| Formula | Space group | System | Theory | Remark | Result |
|---|---|---|---|---|---|
| TiCoSi | P-62m | substitutional indium on the titanium site (In_Ti), 1 in 9 | rMS-RPBEl | doubtful: the average over energy may be far from the value at the Fermi level itself, and can even change the other way | mean density of states in a window of roughly ±0.4 eV centred on E_F 0.660 states/eV per atom |
| BaSr4O5 | C2/m | - | HSE06 | - | calculated max. energy gap near E_F 4.404 eV; calculated occupied-unoccupied gap 4.404 eV |
| cesium tellurite | P3 | substitutional bismuth on the tellurium site (Bi_Te), 1 in 6 | DD-r²SCANH | doubtful | calculated max. energy gap near E_F 3.407 eV |
| (101) ScTiP surface | P4/nmm | 13.1 Å film | PBEsol | - | calculated bandgap energy 0.00 eV |
| WTiV2O8 | Cmmm | substitutional iron on the vanadium site (Fe_V), 1 in 4 | r²SCAN+rVV10 | - | mean density of states in a window of roughly ±0.4 eV centred on E_F 0.312 states/eV per atom; spin polarization P close to the Fermi level 24.38 %; net spin magnetic moment per cell 10.48 Bohr magnetons; maximum local spin moment 3.929 Bohr magnetons |
| PbSnRu2O6 | R3 | substitutional vanadium on the ruthenium site (site 1 of 2), 1 in 6 | PBEsol | doubtful | energy of substitution -4.55 eV |
| half-Heusler ZrPdGe | - | - | PBEsol | - | hole effective mass (harmonic mean over directions) 0.522 m0; VRH shear modulus G 59.09 GPa; VRH Young's modulus 156.0 GPa; C11 199.8 GPa; C12 116.7 GPa |
| MgY3Pd2CuAl2 | Amm2 | - | HSE06 | doubtful: it includes the strain energy of another functional's geometry | formation energy from the elements -0.76 eV per atom |